Calculated properties

| compound | system | theory | length of the O–H bond to the most positive H atom [Å] | ZPVE [kJ/mol] | mercury coordination number (CN) |
|---|---|---|---|---|---|
| aqueous-phase [Hg(NH2OH)(OH)(H2O)2]+ | distorted seesaw, singlet, ligand bound by 1 amine N, protonated at O on N; ligand, in any protonation state: hydroxylamine | B3LYP-D4/C-PCM with no outer waters | 0.976 | 266.5 | 4 |